Computed values

PBEsol run on TiSi2C3 (space group Cm), neutral C vacancy defect (VC) (site 2 of 6), supercell size: 48 atoms finished: total magnetization of the cell = 1.997 μB, maximum atom-resolved spin moment = 0.359 μB